Ga-Zn-O in the amorphous phase (Ga:Zn at. ratio 1:1), Zn atom (bonded to 4 O; 3.46 Å from the defect) at interstitial H (charge -1; as H on metal; nearest metals Zn at 1.6 Å, Zn at 1.7 Å, Ga at 2.8 Å, Ga at 3.3 Å and Zn at 3.4 Å) | HSE06 on r²SCAN geometries (remark: such values missed their lab check; a learned potential made the glass; usually not the lowest form at this charge; includes a lasting rearrangement of the glass) | ⁶⁷Zn quadrupole coupling C_Q (eQV_zz/h): 24.5 MHz
Ga-Zn-O in the amorphous phase (Ga:Zn at. ratio 1:2), Zn atom (bonded to 4 O at 1.86 to 2.28 Å), defect-free quenched configuration #3 | HSE06 on r²SCAN geometries (remark: such values missed their lab check; a learned potential made the glass) | ⁶⁷Zn quadrupole coupling C_Q (eQV_zz/h): 37.5 MHz
a-In–Ga–Zn–O with cation ratio In:Ga:Zn = 1:3:6, Zn atom (bonded to 4 O at 1.90 to 2.12 Å), defect-free quenched configuration #7 | HSE06 on r²SCAN geometries (remark: such values missed their lab check; a learned potential made the glass; the sign means little, as η is near 1) | ⁶⁷Zn quadrupole coupling C_Q (eQV_zz/h): -24.4 MHz
Ga-Zn-O in the amorphous phase (Ga:Zn at. ratio 2:1), Zn atom (bonded to 4 O; 3.87 Å from the defect) at interstitial H (charge -1; as H on metal; nearest metals Ga at 1.5 Å, Zn at 2.2 Å, Ga at 2.7 Å, Ga at 3.2 Å and Zn at 3.7 Å) | HSE06 on r²SCAN geometries (remark: such values missed their lab check; a learned potential made the glass; usually not the lowest form at this charge) | ⁶⁷Zn quadrupole coupling C_Q (eQV_zz/h): 33.6 MHz
a-InGaZnO₄ cooled at a rate of 3 × 10¹² K/s, Zn atom (with a share of the trapped electrons; neighbours O at 1.96, 2.07 and 2.16 Å; nearest metal Ga at 2.42 Å; 1.78 Å from the defect) at an O vacancy with one H 2.2 Å away (charge -1; as H on metal; the missing O was bonded to 1 In, 1 Ga and 2 Zn; the metals nearest to the vacant site are Ga at 1.7 Å, Zn at 1.8 Å, Zn at 2.3 Å, In at 2.4 Å and Zn at 2.9 Å) | HSE06 on r²SCAN geometries (remark: such values missed their lab check; a learned potential made the glass; metals trap two of the electrons, and in HSE06 such forms are almost never as stable as charge +1) | ⁶⁷Zn quadrupole coupling C_Q (eQV_zz/h): 24.4 MHz | quadrupole asymmetry parameter η: 0.74
In-Zn-O in the amorphous phase (In:Zn at. ratio 1:3), Zn atom (bonded to 4 O; 3.99 Å from the defect) at an O vacancy holding one H (charge -1; as H on metal; the missing O was bonded to 3 In and 1 Zn; nearest metals In at 1.6 Å, In at 2.0 Å, Zn at 2.3 Å, In at 2.7 Å and In at 3.6 Å) | LAK on r²SCAN geometries (remark: such values missed their lab check; a learned potential made the glass; it may ionize in a larger cell; metals trap two of the electrons, and in HSE06 such forms are almost never as stable as charge +1) | ⁶⁷Zn quadrupole coupling C_Q (eQV_zz/h): 20.6 MHz
amorphous In-Zn oxide (In:Zn = 1:5), Zn atom (bonded to 4 O at 1.91 to 2.03 Å) (the highest in coupling of 3 such), defect-free, quenched sample 4 | HSE06 on r²SCAN geometries (remark: such values missed their lab check; a learned potential made the glass) | ⁶⁷Zn quadrupole coupling C_Q (eQV_zz/h): 26.5 MHz
amorphous Ga-Zn oxide (Ga:Zn = 1:5), Zn atom (neighbours O at 1.94, 1.98 and 2.05 Å; H at 1.66 Å; nearest metal Zn at 2.84 Å; 1.66 Å from the defect) at an O vacancy holding two H (charge 0; as two H on metals; the missing O was bonded to 2 Ga and 1 Zn; nearest metals Ga at 1.8 Å, Zn at 2.0 Å, Ga at 2.8 Å, Zn at 3.2 Å and Zn at 3.3 Å) | r2SCAN (remark: such values missed their lab check; a learned potential made the glass; includes a lasting rearrangement of the glass) | ⁶⁷Zn quadrupole coupling C_Q (eQV_zz/h): 14.9 MHz | quadrupole asymmetry parameter η: 0.27